Computed values

Q: What does GGA-PBE give for the (111) surface of fluorite-type PtSn2 (space group Fm-3m) (14.9 Å film) (remark: doubtful: it includes the strain energy of another functional's geometry)?
A: The surface energy is 0.45 J m⁻².

Q: What does r2SCAN meta-GGA give for the (010) facet of orthorhombic FeB4 (space group Pnnm, No. 58) (7.9 Å film) (remark: doubtful: it includes the strain energy of another functional's geometry)?
A: The surface energy is 3.82 J m⁻².

Q: What does SevenNet-0 (machine-learned potential) give for the (010) facet of orthorhombic ZrHfO4 (space group Pmmn, No. 59) (7.2 Å film)?
A: The surface energy is 0.93 J m⁻².

Task: estimate the PET-OMat-S (machine-learned potential) result for the (110) facet of face-centered cubic Sn (8.5 Å film).
Answer: surface energy 0.30 J m⁻²
Measurements on Sn (I41/amd) find a mean surface energy of 0.673 J/m² (at melting point, in vacuum, zero creep).

Task: estimate the r2SCAN meta-GGA result for the (110) surface of TaNbRu2 (space group P4/mmm) (8.6 Å film).
Answer: surface energy 2.55 J m⁻²

Task: estimate the MACE-MPA-0 (machine-learned potential) result for the (010) surface of Sb4Te3Se3 (space group Cm) (8.3 Å film).
Answer: surface energy 0.19 J m⁻²

Q: What does r2SCAN meta-GGA give for the (001) facet of B1 PbS (11.9 Å film)?
A: The surface energy is 0.17 J m⁻².

Task: estimate the GGA-PBEsol result for the (001) facet of orthorhombic TiLaO3 (space group Pnma, No. 62) (5.5 Å film).
Answer: surface energy 1.24 J m⁻²

Q: What does PET-OMat-S (machine-learned potential) give for the (101) facet of ThCr2Si2-type Ru2BaAs2 (space group I4/mmm, No. 139) (11.9 Å film)?
A: The surface energy is 1.12 J m⁻².

Q: What does RPBE give for the (11-20) facet of hexagonal TiSiC2 (space group P63mc, No. 186) (8.0 Å film) (remark: doubtful: it includes the strain energy of another functional's geometry)?
A: The surface energy is 1.71 J m⁻².

Task: estimate the GGA-PBE result for the (001) facet of monoclinic Cu3Co (space group C2/c, No. 15) (5.3 Å film) (remark: doubtful: it includes the strain energy of another functional's geometry).
Answer: surface energy 2.11 J m⁻²

Q: What does PET-OMat-S (machine-learned potential) give for the (11-20) surface of Zr2CN (space group R-3m) (9.9 Å film)?
A: The surface energy is 2.75 J m⁻².